Simulation summary

## Ni(CH3N(CH3)CH2C(CH3)O) adsorbed on Ni(111)
rev-vdW-DF2 results
shortest bond from adsorbate Ni to surface Ni: 2.34 Å
longest C-C bond length within the adsorbate: 1.51 Å
Ni-O bond length within the adsorbate: 2.06 Å
C-O bond length within the adsorbate: 1.24 Å
Ni-N bond length within the adsorbate: 2.08 Å
C-N bond length within the adsorbate: 1.48 Å

## Ni(CH2CHCH2)(CH2CHCH)/NiAl(110) with mixed Al/Ni termination
rev-vdW-DF2 results
shortest bond from adsorbate Ni to surface Ni: 2.39 Å
shortest bond from adsorbate Ni to surface Al: 2.64 Å
shortest bond from adsorbate C to surface Ni: 1.97 Å
shortest bond from adsorbate C to surface Al: 2.46 Å
longest Ni-C bond length within the adsorbate: 2.10 Å
longest C-C bond length within the adsorbate: 1.46 Å